Simulation summary

C26H26O2N10S14 (P-1, No. 2) / HSE06+D3 / average volume per atom: 12.7 Å³ per atom
FeRhBe2 (Fm-3m, No. 225) / PBEsol (remark: the magnetic order is undecided) / highest magnetic moment on any atom: 1.92 μB / magnetization: 0.62 T / absolute value of the spin polarization at EF: 82 % / FM stabilisation energy against the most favourable competing order: 2 meV per magnetic atom
AgFeS2 (Pna21) / r2SCAN / magnetization M: 0.00 μ_B/atom
Be5P3 (I-4m2), (101) surface / r²SCAN+rVV10 / surface energy γ: 0.35 J m⁻²
(103) MnFe surface (P4/nmm, No. 129) / r2SCAN / surface energy γ: 2.13 J m⁻²
GaTiO3 (C2, No. 5) / r²SCAN+U / average volume per atom: 10.3 Å³ per atom
B6O (Cmcm, No. 63) / r2SCAN / calculated minimum direct band gap: 2.28 eV
Tl8In6Se11 (Cm, No. 8) / HSE06+D3 / enthalpy of formation: -0.51 eV per atom
In3C2F (I4/mmm, No. 139) / r2SCAN / enthalpy of formation: -0.31 eV per atom
Mn2WO7 (P3c1, No. 158) / r²SCAN+U+rVV10 / average volume per atom: 10.0 Å³ per atom
ScTiFeCo3GaAl (R3m), (10-11) surface / r2SCAN / surface energy γ: 2.26 J m⁻²
CaCuMgVSe4 (Cmc21, No. 36) / r2SCAN / magnetization M: 0.25 μ_B/atom